compound & space group & functional & compression modulus [GPa] \\
\hline
Mo5Ni3Cl24 & P-31m & r2SCAN+U+rVV10 & 16 \\